Computed values

| Crystal | Space group | System | Theory | Work function [eV] |
|---|---|---|---|---|
| BaIrAs2 | Cmcm | (111) surface | DFT-r2SCAN | 3.7 |